Simulation summary

We ran r2SCAN on orthorhombic CuSnAlAs2 (Pmmm) (remark: doubtful) and found that its density of states at the Fermi level is 0.391 states/eV per atom.
When tetragonal Y6AlC2Pb (P4/mmm) is calculated with PBE, the density of states at the Fermi level is 0.311 states/eV per atom.
We ran r2SCAN on trigonal PtZnGe2 (P-3m1) (fixed PtZnSn2 cell) and found that its density of states at the Fermi level is 0.397 states/eV per atom and its mean Fermi velocity is 7.425 10⁵ m/s.
We ran PBEsol on trigonal Hg3S2Se (P-3m1) (fixed Pb3S2Se cell) (remark: doubtful) and found that its density of states at the Fermi level is 0.652 states/eV per atom.
We ran PBE on orthorhombic Eu3CeO4 (Amm2) (at 15 GPa) and found that its density of states at the Fermi level is 0.661 states/eV per atom, its spin polarisation near the Fermi level is 90.52 % and its largest spin moment on one atom is 6.370 μB.
We ran PBEsol on hexagonal molybdenum phosphide (MoP) (P63/mmc) ([1-100] axis strained uniaxially by +3%) (remark: doubtful) and found that its density of states at the Fermi level is 0.464 states/eV per atom.
When hexagonal strontium digallide (SrGa2) (P6/mmm) is calculated with PBEsol, the density of states at the Fermi level is 0.421 states/eV per atom and the mean Fermi velocity is 5.868 10⁵ m/s.
We ran LDA on trigonal Ta2NbC3 (P-3m1) (at 6 GPa) and found that its density of states at the Fermi level is 0.283 states/eV per atom.
When Ti2CN (P4/mmm) (+3% biaxial strain in the (001) plane) is calculated with rSCAN, the density of states at the Fermi level is 0.306 states/eV per atom and the mean Fermi velocity is 6.371 10⁵ m/s.
When HfZrCSe (R3m) (+1.2% biaxial strain in the (0001) plane) is calculated with WC (remark: doubtful: the smearing may have much effect on the result), the density of states at the Fermi level is 0.237 states/eV per atom.
We ran PBEsol on rock-salt indium nitride (Fm-3m) and found that its density of states at the Fermi level is 0.005 states/eV per atom.
When rhombohedral V2CO (R-3m) (at 1.5 GPa) is calculated with r2SCAN, the density of states at the Fermi level is 0.477 states/eV per atom and the mean Fermi velocity is 4.402 10⁵ m/s.
We ran PBEsol on orthorhombic Ba2PbAs2 (Cmc21) (fixed Ba2CdAs2 cell) and found that its density of states at the Fermi level is 0.158 states/eV per atom.
When V3Cu3Sn2 (P-6m2) (on the lattice of Mn3Cu3Sn2) is calculated with PW91, the density of states at the Fermi level is 0.787 states/eV per atom.
We ran PBEsol on CoPd3Si4 (Pm) (-2.4% biaxial strain in the (001) plane) and found that its density of states at the Fermi level is 0.285 states/eV per atom, its energy relative to the unstrained cell is 13.35 meV/atom and its mean in-plane stress, positive in tension is -6.600 GPa.
We ran PBEsol on hexagonal YPb2 (P6/mmm) (remark: doubtful) and found that its density of states at the Fermi level is 0.590 states/eV per atom.
When LaPtInSi2 (Pmm2) is calculated with r2SCAN, the density of states at the Fermi level is 0.345 states/eV per atom.
When orthorhombic Ti2SiGe (Pmmm) (at 10 GPa) is calculated with LDA (remark: doubtful), the density of states at the Fermi level is 0.495 states/eV per atom.
When hexagonal cobalt(II) telluride (CoTe) (P63/mmc) is calculated with r2SCAN, the density of states at the Fermi level is 0.699 states/eV per atom and the mean Fermi velocity is 3.493 10⁵ m/s.
When cubic MgZrAgTl (F-43m) is calculated with r2SCAN, the density of states at the Fermi level is 0.402 states/eV per atom and the mean Fermi velocity is 4.680 10⁵ m/s.
When Ni2AsBr (P3m1) (at 4 GPa) is calculated with rVV10, the density of states at the Fermi level is 1.014 states/eV per atom, the mean Fermi velocity is 2.001 10⁵ m/s, the spin polarisation near the Fermi level is -32.32 % and the largest spin moment on one atom is 0.595 μB.
We ran r2SCAN on PtNiSi (P63/mmc) and found that its density of states at the Fermi level is 0.494 states/eV per atom.
We ran LDA on hexagonal IrPd3 (P-6m2) (at 2 GPa) and found that its density of states at the Fermi level is 1.740 states/eV per atom.
We ran PBEsol+D3 on LaAgO2 (P-6m2) (-3% biaxial strain in the (0001) plane) and found that its density of states at the Fermi level is 0.044 states/eV per atom.
We ran PBE on trigonal YAl2Si2 (P-3m1) and found that its density of states at the Fermi level is 0.325 states/eV per atom.
We ran PBEsol on tetragonal Ru3Rh2Al5 (P4/mmm) ((100) biaxial strain, ε = -1%) (remark: doubtful: the k-mesh, or the interpolation on it, may be too coarse) and found that its density of states at the Fermi level is 0.575 states/eV per atom.
When L12 MnNi3 (+1% biaxial (111) strain at constant perpendicular cell length) is calculated with r2SCAN, the density of states at the Fermi level is 0.427 states/eV per atom, the mean Fermi velocity is 4.598 10⁵ m/s, the spin polarisation near the Fermi level is -26.23 % and the largest spin moment on one atom is 3.502 μB. Measurements on unstrained MnNi3 (Pm-3m) find an ordered moment of 3.2 μB (for Mn, ordered alloy).
We ran RPBE on orthorhombic Mo2AlCu (Pmm2) (at 8 GPa) and found that its density of states at the Fermi level is 0.655 states/eV per atom and its mean Fermi velocity is 3.620 10⁵ m/s.
We ran PBEsol on orthorhombic Fe5Co3Ni2 (Cmmm) and found that its density of states at the Fermi level is 1.089 states/eV per atom, its spin polarisation near the Fermi level is -73.41 % and its largest spin moment on one atom is 2.733 μB.
We ran PBE on monoclinic CdCu3O4 (Pm) ((001) biaxial strain, ε = +3.6%) and found that its density of states at the Fermi level is 0.666 states/eV per atom.
We ran PBE on tetragonal NbZrCN (P4/mmm) and found that its density of states at the Fermi level is 0.347 states/eV per atom and its mean Fermi velocity is 7.986 10⁵ m/s.
When hexagonal SnGe (P63/mmc) (at 4.5 GPa) is calculated with LDA, the density of states at the Fermi level is 0.460 states/eV per atom.